Simulation summary

Compound  Symmetry  Functional  Remark  Formation energy from the elements [eV atom⁻¹]
W4IrRhAl6  P-3m1  LDA  doubtful: it includes the strain energy of another functional's geometry  -0.33
PdSSi  #29  PET-MAD-S 1.6 (machine-learned potential)  -  -0.54
V-Pt-Au-Ni compound V2PtAuNi8  #115  vdW-DF-cx  doubtful: it includes the strain energy of another functional's geometry  -0.13
Pd-Au-In compound PdAuIn3  #10  N12  doubtful: it includes the strain energy of another functional's geometry  -0.28
lead bismuth oxide Pb7Bi3O2  #139  MACE-MPA-0 (machine-learned potential)  -  -0.32
tantalum iron silicide Ta2FeSi2  #127  r²SCAN  -  -0.39
scandium copper indium oxide Sc2CuInO5  #156  LAK  doubtful: it includes the strain energy of another functional's geometry  -2.53
Y-Mg-Al compound YMgAl4  #216  AM05  -  -0.25
Fe-Ga compound FeGa4  #123  PBEsol  -  -0.05
platinum iron phosphide PtFeP2  #11  r²SCAN  doubtful: it includes the strain energy of another functional's geometry  -0.33
C2SiTi3V  #63  PET-MAD-S 1.6 (machine-learned potential)  -  -0.88
Lu-Sc-In compound Lu4ScIn5  #123  PET-OMat-S (machine-learned potential)  doubtful: it relaxed to a cell whose proportions differ from the given one's by over 8%  -0.41
U-Ni-Al compound UNi5Al2  #139  LDA  -  -0.36
bismuth lead oxide Bi2PbO5  #36  MACE-MPA-0 (machine-learned potential)  -  -1.22
ScCu7O12  Im-3  MACE-MPA-0 (machine-learned potential)  -  -0.92
Co-Ni-Al compound Co4NiAl3  #99  PBEsol  -  -0.27
Nb-Cu-Ni compound Nb8CuNi3  #12  MS-PBEl  doubtful: it includes the strain energy of another functional's geometry  -0.07
Sc-Ni-Pd-In compound ScNiPd3In  #160  PET-OMat-S (machine-learned potential)  -  -0.53
Ge3H3LuO6  #160  r²SCAN  -  -1.48
hafnium chromium aluminum carbide HfCr2AlC2  #194  AM05  doubtful: it includes the strain energy of another functional's geometry  -0.31
Ag5ClF4  #87  HSE06  doubtful: it includes the strain energy of another functional's geometry  -0.98
hafnium titanium niobium silicide HfTiNb2Si8  #3  rev-vdW-DF2  -  -0.49
magnesium lanthanum tungsten oxide Mg2LaWO6  #146  r²SCAN  -  -2.89
Mg-Cd-Sc-Pb compound MgCd2Sc6Pb3  #12  PBEsol  -  -0.36
Ba-Au-Al-Tl compound Ba2Au6AlTl5  #6  OFR2  doubtful: it includes the strain energy of another functional's geometry  -0.39
ruthenium gold fluoride RuAuF6  #166  SevenNet-0 (machine-learned potential)  -  -1.27
Si3N  Cmmm  LAK  doubtful: it includes the strain energy of another functional's geometry  0.53
LiMnBi  P4/nmm  WC  not the ground state; doubtful: it includes the strain energy of another functional's geometry  0.16
Zr-Co-Cu compound ZrCoCu4  #216  MS1  doubtful: it includes the strain energy of another functional's geometry  -0.17
Br2LiO4Sb3  #38  HSE06  -  -1.29
Ge2Pt3Si2Zr  #6  PBEsol  -  -0.53
NbNi2Fe  P4/mmm  PBEsol  -  -0.03